- thermal ALD of Rh on Rh(211) from Rh(C2H4)2Cp, then O3, doses: 10 Pa for 2 s then 100 Pa for 10 s, with 5 s purges: a mean-field microkinetic model on r2SCAN+rVV10//rev-vdW-DF2 (worse than guessing on published processes) (remark: this model missed its lab check; every site acts as a step edge in the model; the precursor already loosens a ligand as it lands; the model has no sink for the precursor's carbon, so any that stays limits growth; saturation is unsure, as dense layers rebuild the surface; the slab's lower magnetic state isn't used; no growth of Rh, with solid RhO2 favoured; that may be false, as this functional puts deposition too far uphill) net growth per cycle (GPC) of Rh at 100 °C 0.00 atoms/nm²
- thermal ALD RhSi film deposited on the Si-terminated (011) face of MnP-type RhSi (indexed with b < a < c) by dosing Rh(acac)3 before SiH2I2 in each cycle, doses: 10 Pa for 2 s then 100 Pa for 10 s, with 5 s purges, acac: acetylacetonate: a mean-field microkinetic model on optB88-vdW//rev-vdW-DF2 (worse than guessing on published processes) (remark: this model missed its lab check; growth from the precursor alone may be false; the model has no sink for the precursor's carbon, so any that stays limits growth; some by-products' volatility is assumed; no growth of RhSi, with solid SiO2 favoured; that may be false, as this functional puts deposition too far uphill; not yet steady) net growth per cycle (GPC) of Rh at 300 °C 0.026 atoms/nm², net growth per cycle (GPC) of Si at 300 °C 0.034 atoms/nm²